{"compound": "Ca2LaPt2PdGa3", "space_group": "Amm2, orthorhombic", "system": "P = 3 GPa", "method": "HSE06", "mean density of states in a window of roughly ±0.2 eV centred on E_F [states/eV per atom]": 0.432}
{"compound": "anti-Ruddlesden–Popper Ca4As2O", "space_group": "I4/mmm", "system": "-1.5% biaxial strain in the (100) plane", "method": "GGA-PBEsol", "reciprocal of the direction-averaged inverse hole effective mass [m_0]": 0.341, "strain energy E_s [meV per atom]": 4.995, "mean in-plane stress σ_∥ (positive = tensile) [GPa]": -2.368}
{"compound": "Sc3Al", "space_group": "Pm-3m, cubic", "system": "lattice fixed to that of Sc3Sn", "method": "GGA-PBEsol", "elastic tensor component C44 [GPa]": 48.59, "ν_H": 0.214, "longitudinal wave speed c_L in a polycrystal [km s⁻¹]": 6.022, "polycrystalline transverse sound velocity [km s⁻¹]": 3.633, "θ_D^el [K]": 427.3}
{"compound": "Rb2CuBr7", "space_group": "I4/mmm, tetragonal", "method": "vdW-DF-C09", "remark": "doubtful: the gap is so narrow that the bands may be inverted", "conduction-band effective mass [m_0]": 0.27}